Calculated properties

| Crystal | Symmetry | Case | Method | Remark | Result |
|---|---|---|---|---|---|
| K1 Nb1 Se2 | #11 | - | r2SCAN+rVV10 | - | net magnetic moment μ 0.0 μB per atom |
| Ga1 Ge2 Ni2 Zn1 | #160 | - | r2SCAN | - | net magnetic moment μ 0.0 μB per atom |
| Al8 In10 P20 Si1 Zn1 | #1 | - | derived from HSE06, and from the study of doping limits (r2SCAN+rVV10, against HSE06's band edges) | - | energy difference between the n-type and p-type doping limits 0.63 eV |
| CeTh3O8 | R-3m | - | r2SCAN | - | mean atomic volume 14 A^3/atom |
| PbSm2ZrO7 | P2/c | (10-1) surface | r2SCAN | may be polar | γ_surf 1.1 J/m2 |
| Mg1 Mn2 P2 | #164 | - | r2SCAN | - | mean atomic volume 17 A^3/atom |
| N2 O4 Sc5 | #164 | - | r2SCAN | - | calculated bandgap 0.0 eV |
| NKN | #38 | - | r2SCAN | - | net magnetic moment μ 0.0 μB per atom |
| BeSiP2 | I-42d | - | G₀W₀@r2SCAN | - | calculated minimum direct band gap (G0W0+SOC) 2.12 eV; calculated energy difference between the lowest direct and fundamental quasiparticle gaps (G₀W₀ including spin–orbit coupling) 0.00 eV |
| Cs1 S5 Si1 Ta1 | #2 | - | HSEsol | - | calculated bandgap 1.6 eV |
| Ga3 Ir2 Mn1 Rh2 | #216 | - | r2SCAN | - | net magnetic moment μ 0.6 μB per atom |
| Ga3 Ge2 O14 Sr3 Ta1 | #150 | - | r2SCAN | - | mean atomic volume 14 A^3/atom |
| manganese(II) metasilicate clinopyroxene | - | (0 1 1) surface plane | r2SCAN+U | - | γ_surf 1.1 J/m2 |
| ZnBeSiO4 | I-4 | (211) surface | r2SCAN | may be polar | γ_surf 1.6 J/m2 |
| tantalum(IV) oxide | #88 | (1 0 0) surface plane | r2SCAN | - | γ_surf 1.2 J/m2 |
| Ge3 Rh4 Sb6 Se3 | #148 | - | r2SCAN+rVV10 | - | K0 95 GPa |